Simulation summary

PBE+D3(BJ) gives a 2D sheet of monoclinic VSn2SSe5 in Cm (1 layer) (remark: doubtful) an electron work function of 5.68 eV.
DFT (PBEsol) predicts that a thin film exposing the (001) face of NiCu6 (about 8 Å thick ({311} on the underlying cubic axes)) has an electron work function of 4.65 eV.
r²SCAN+D3(BJ) predicts that a 2D sheet of rhombohedral SbGaSe2Te in R3m (2 layers) (remark: doubtful) has an electron work function of 4.20 eV.
DFT (PBE) gives a (010) slab of orthorhombic Nb3CN2 in Immm (4.4 Å film) an electron work function of 3.23 eV.
DFT (PBEsol) predicts that a (110) slab of orthorhombic CoNiGeSi in Pmc2_1 (8.4 Å film) has an electron work function of 4.56 eV.
DFT (r2SCAN) predicts that the (110) surface of AuIn4 in Ccce (5.6 Å film) has an electron work function of 4.13 eV.
DFT (PBEsol) gives a (100) slab of orthorhombic CoFe in Cmmm (8.3 Å film) an electron work function of 4.21 eV.
r²SCAN+rVV10 gives a (100) slab of orthorhombic Ru5Ni in Pmn2_1 (6.8 Å film) an electron work function of 4.59 eV.